Calculated properties

compound  case  functional  remark  ETS relative to the gas-phase reactant [eV]
elementary step NH3* → NH2* + H* on Mo(110) precovered with 1.7 cyclopentadienyl groups per nm²  periodic surface cell of 1.75 square nanometres  optB88-vdW//rev-vdW-DF2  the same calculation in rev-vdW-DF2 missed its lab check on clean surfaces' barriers; any barrier to entering the layer is left out  -0.12
reaction Ru(cymene)(chd)* → Ru(chd)* + cymene* on Ru(0001) precovered with 0.6 cymene per nm²  1.59 nm² cell, chd: 1,3-cyclohexadiene, cymene: p-cymene  rev-vdW-DF2  this method missed its lab check on clean surfaces' barriers; the barrier may be too high, as the path starts above the reactants' lowest state; any barrier to entering the layer is left out  -0.54